DFT results

crystal; symmetry; case; theory; remark; top optical phonon [cm-1]
SrAg₂SiTe₄; I222, No. 23; -; SOGGA; without LO-TO splitting; 350
Yb₂H₃Br; P3̄m1, No. 164; -; SevenNet-0 (machine-learned potential); without LO-TO splitting; 968
Cd₃HgSSe₃; P3m1, No. 156; -; PBEsol; without LO-TO splitting; 267
V₃PbC; Cmcm, No. 63; -; PET-OMAD-S (machine-learned potential); without LO-TO splitting; 773
CdCuO₂; I4̄2d, No. 122; -; MACE-MPA-0 (machine-learned potential); without LO-TO splitting; 429
K₃AuS₂; R32, No. 155; -; SG4; without LO-TO splitting; 348
Ta₂SiSeTe; P3m1, No. 156; -; rev-vdW-DF2; without LO-TO splitting; 424
PbHfSe₃; Pm3̄m, No. 221; -; SevenNet-0 (machine-learned potential); without LO-TO splitting; 203
Ga₄AlInN₆; Cmmm, No. 65; under uniaxial strain of +1.6% in the [001] direction, other dimensions fixed; PET-OMat-S (machine-learned potential); without LO-TO splitting; 643
Ge4SeTe3; Pm; -; LDA; without LO-TO splitting; 169
Ti₃NbC₂N₂; R3̄m, No. 166; -; PET-OMAD-S (machine-learned potential); without LO-TO splitting; 690
LiScNiSi; F-43m; -; LDA; without LO-TO splitting; 469
Zr₂Ti₄FeAs₂; Amm2, No. 38; -; SevenNet-0 (machine-learned potential); without LO-TO splitting; 230
C₂H₉N₄O₄As; Cc, No. 9; -; SevenNet-0+D3(BJ) (machine-learned potential); without LO-TO splitting; 3391
IrCo₅Al₂; Amm2, No. 38; -; MACE-MPA-0 (machine-learned potential); without LO-TO splitting; 328
Tl₃CdBi; P2₁/m, No. 11; -; PBEsol; without LO-TO splitting; 91